Computed values

Task: estimate the MACE-MPA-0 (machine-learned potential) result for monoclinic Cd3PbS4 [#8] ((100) in-plane biaxial strain of +3%, no out-of-plane cell relaxation).
Answer: lowest optical phonon at the zone centre (negative if imaginary) 27.99 cm⁻¹

Task: estimate the DFT-PBEsol result for rhombohedral Mg5STe4 [#160].
Answer: hole mass (harmonic mean over directions) 0.474 m_e

Q: What does DFT-PBEsol give for Bi2ScAlO6 [R3] (-0.75% biaxial strain in the (0001) plane)?
A: The lowest optical phonon at the zone centre (negative if imaginary) is 81.28 cm⁻¹, the mean electronic relative permittivity is 6.258, the long-wavelength refractive index (mean over directions) is 2.502 and the birefringence (extraordinary less ordinary index) is -0.070.

Task: estimate the hybrid DFT (HSE06) result for orthorhombic Ba2Ge5Pd2Si [#38] (+3.6% [010]/[100] shear strain).
Answer: density of states within about 0.2 eV of the Fermi level 0.305 states/eV per atom and shear stress 0.909 GPa

Q: What does r2SCAN+D3(BJ)-ATM give for chalcopyrite MgSiAs2 [I-42d] (at 0.5 GPa)?
A: The lowest optical phonon at the zone centre (negative if imaginary) is 83.46 cm⁻¹, the mean electronic relative permittivity is 8.631 and the long-wavelength refractive index (mean over directions) is 2.938.

Task: estimate the MACE-MPA-0 (machine-learned potential) result for tetragonal Cu3RuTi4 [#99].
Answer: volume 15 Å³ per atom

Q: What does DFT-PBEsol give for orthorhombic Cu2GeSTe2 [#44]?
A: The lowest optical phonon at the zone centre (negative if imaginary) is 50.64 cm⁻¹.

Task: estimate the AM05 result for orthorhombic C3HfNbTi [#44].
Answer: formation energy -0.8 eV per atom